DFT results

HSE06+SOC predicts that electrons as charge carriers in Ca2HfZrO6 (space group P21/c, #14) has a highest power factor over relaxation time (300 K) of 12 ×10¹⁰ W/(m K² s), a highest power factor over relaxation time (600 K) of 38 ×10¹⁰ W/(m K² s) and a highest power factor over relaxation time (900 K) of 63 ×10¹⁰ W/(m K² s).